First-principles data

Calculations on La6SbTe3S2 (C2/m) with r²SCAN+rVV10 yield a plasma frequency of 2.87 eV, a rms Fermi velocity of 4.44 ×10⁵ m/s, a resistivity times mean free path of 28.0 ×10⁻¹⁶ Ω m², a lowest plasma frequency of 2.14 eV, a highest plasma frequency of 3.21 eV and a resistivity times mean free path along best axis of 23.3 ×10⁻¹⁶ Ω m².
With r²SCAN+rVV10, we obtain for C17H14N2O (P-1) a bulk over shear modulus of 3.19, a longitudinal sound speed of 3.57 km/s, a transverse sound speed of 1.68 km/s, a mean sound speed of 1.89 km/s, a Debye temperature of 266 K and a minimum lattice thermal conductivity of 0.86 W/(m K).
Calculations on Sc<sub>4</sub>PdAgGa<sub>2</sub> (R-3m) with r2SCAN yield a mean Bader charge (Sc) of 1.52 e, a mean Bader charge (Pd) of -1.77 e, a mean Bader charge (Ag) of -1.32 e and a mean Bader charge (Ga) of -1.49 e.
With r²SCAN+rVV10, we obtain for La(OH)Br<sub>2</sub> (P2<sub>1</sub>/m) a field gradient Vzz (La) of -22.3 ×10²¹ V/m², a field gradient's asymmetry (La) of 0.24, a quadrupole coupling size (La) of 111 MHz, a highest NQR line (La) of 23.7 MHz, a field gradient Vzz (O) of 11.4 ×10²¹ V/m² and a field gradient's asymmetry (O) of 0.41.
With r²SCAN+rVV10, we obtain for NaLiNpBr<sub>6</sub> (P-31c) an electron density of states mass of 22 m_e, an effective density of conduction states at 300 K of 2.5e+21 per cm³, a distance to the next conduction band of its spin of 0.00 eV, a hole mass of 28 m_e, a hole density of states mass of 11 m_e and an effective density of valence states at 300 K of 9.4e+20 per cm³.
Calculations on NaPuSn<sub>2</sub>Cl<sub>8</sub> (P-1) with r²SCAN+U yield a sizes of spin moments (with spin-orbit coupling, Pu) of 4.57 μB and a net spin moment (with spin-orbit coupling) of 4.86 μB per formula unit.
With r2SCAN, we obtain for MgIr<sub>2</sub>Ga (Fm-3m) a bulk modulus of 209 GPa.
Calculations on SrAg<sub>2</sub>Zn (Cmcm) with r2SCAN yield a colour CIELAB (L*) of 90, a colour CIELAB (a*) of -1, a colour CIELAB (b*) of 2 and a colour CIELAB (C*) of 2.